Within HSE06, Zr3RuZn2 [P4/mmm] is found to have a bulk modulus B_0 of 135 GPa.
Within PET-OMat-S (machine-learned potential), Sr2CaMg6Sb6 [P-31m] is found to have a bulk modulus B_0 of 37 GPa.
Within PBEsol, ordered HgS0.25Te0.75 [Cm] is found to have a bulk modulus B_0 of 44 GPa.
SrHfNb2O8 [P-3m1] was studied in PBEsol, where its bulk modulus B_0 equals 73 GPa.
Within PBEsol, Sr2CaSnTe4 [P2/m] is found to have a bulk modulus B_0 of 39 GPa.
Ru2ZnAl3 [Cmmm] was studied in PET-OMAD-S (machine-learned potential) (remark: doubtful: the cell is unstable against strain in DFT), where its bulk modulus B_0 equals 167 GPa.
BaIrNiZn [R3m] was studied in PBEsol, where its bulk modulus B_0 equals 79 GPa.
scandium monoselenide (ScSe) [P63/mmc] was studied in r2SCAN, where its bulk modulus B_0 equals 87 GPa.
LaPdGaAl [R3m] was studied in PBEsol, where its bulk modulus B_0 equals 86 GPa.
Ba2Sr2Bi2O [I4/mmm] was studied in vdW-DF3-opt1, where its bulk modulus B_0 equals 39 GPa.
CsAsS2 [R-3m] was studied in PBEsol, where its bulk modulus B_0 equals 48 GPa.
CsBe4P2As [P4/mmm] was studied in PBEsol, where its bulk modulus B_0 equals 54 GPa.